Simulation summary

formula	space group	system	method	remark	result
monoclinic Ge<sub>3</sub>Sb<sub>2</sub>SeTe<sub>5</sub>	Cm	neutral Va<sub>Ge</sub> (site 1 of 3), 33-atom cell, from the pure elements	HSE06	doubtful: it includes the strain energy of another functional's geometry	formation energy 0.29 eV
cubic ZnNiCoZr	F-43m	(110) surface plane, 6.3 Å film	PBEsol	-	density of states within about 0.2 eV of the Fermi level 0.798 states/eV per atom
tetragonal SnMg<sub>7</sub>	I4/mmm	Bi<sub>Sn</sub>, 1 in 9	r²SCAN	-	density of states within about 0.4 eV of the Fermi level 0.370 states/eV per atom
Cd3Hg2SeTe4	R3m	-	PBEsol+D3(BJ)	doubtful: it includes the strain energy of another functional's geometry	formation energy -0.16 eV/atom
orthorhombic Zn<sub>5</sub>Rh<sub>2</sub>La	Immm	Ag<sub>Zn</sub> (9-fold site), 1 in 20	WC	doubtful: it includes the strain energy of another functional's geometry	substitution energy 0.52 eV
In3Se2	R-3m	(10-11) surface, 10.5 Å film	HSE06	-	theoretical band gap 0.00 eV
tetragonal Au<sub>4</sub>Nb	I4/mmm	(101) surface plane, 11.4 Å film	r²SCAN	-	work function 4.79 eV
cubic CoMnTiGe	F-43m	-	SOGGA	-	volume 11.8 Å³/atom